Task: estimate the PBE result for CaZrNi2Sb2 (I-42d).
Answer: volume 20.5 Å³/atom

Q: What does r2SCAN give for TiCuAl2 (P4/mmm)?
A: The formation energy is -0.41 eV/atom.